DFT results

At the transition-state theory on r2SCAN+rVV10 (no better than guessing on published processes) level, the initial uptake of bis(ethylcyclopentadienyl)ruthenium after the inhibitor tris(dimethylamino)(methyl)silane (100 Pa; a full layer wherever it stays) on uncovered Cu(111) compared with a SiOCH surrogate, methylated amorphous SiO2 carrying 2.8 Si-bound CH3 and 1.4 OH per nm² (10 Pa precursor partial pressure) (remark: this method missed its lab check on sticking probabilities; first steps on ideal surfaces, not a film's selectivity; one patch of a glass that a learned potential made; the limits are for a further step that takes 1 s or no time; the slab may have a lower form; this approach missed its lab check on selectivity; uptake on Cu(111) may be too high) shows a lower limit of log10 of the uptake-rate ratio Cu(111)/SiOCH at 150 °C of 27.0 and an upper limit of log10(R_Cu(111)/R_SiOCH) for uptake at 150 °C of 29.4.